First-principles data

With DFT (r2SCAN), we obtain for Sc2FePd in P4/mmm a plasma frequency of 5.30 eV, a rms Fermi velocity of 4.54 ×10⁵ m/s, a resistivity times mean free path of 9.61 ×10⁻¹⁶ Ω m², a lowest plasma frequency of 4.72 eV, a highest plasma frequency of 5.57 eV and a resistivity times mean free path along best axis of 8.29 ×10⁻¹⁶ Ω m².